DFT results

We ran PBEsol ΔSCF on r2SCAN+rVV10 geometries on a Zn atom (in C2H5Zn; bonded to C, and to 2 O of the surface) of the adsorbed product of the step O-H* + ZnEt2 → O-ZnEt* + C2H6 on amorphous Al2O3 with 7.2 OH per nm² (coverage 0.90 per nm²) (remark: its lab check passed, but had no case like this; one small patch, and a learned potential made the glass; the surface is metastable, as it has a lower form; its calibration, in a metal, may not carry over; the product may have lower forms) and found that its Zn 2p3/2 core-level binding energy (CLBE, from the surface's pre-adsorption vacuum level, aligned to one measured peak) is 1027.57 eV. When F on O's site next to interstitial F in monoclinic ZrO2 (P21/c) (charge +1, spin 1/2, on the O site with 3 Zr at a mean 2.09 Å, about C1 symmetry, nucleus: F with 3 Zr at 2.23 to 2.25 Å, 1 F at 2.24 Å and 3 O at 2.44 to 2.54 Å, part of the defect, 3.53 Å from the atom with the most spin) is calculated with r2SCAN on HSE06 geometries (remark: in a test radical the isotropic part was over 25% off the all-electron value), the isotropic ¹⁹F hyperfine coupling constant is -1.99 MHz and the axial component b of the fluorine-19 hyperfine interaction (A∥ = a_iso + 2b) is 2.58 MHz.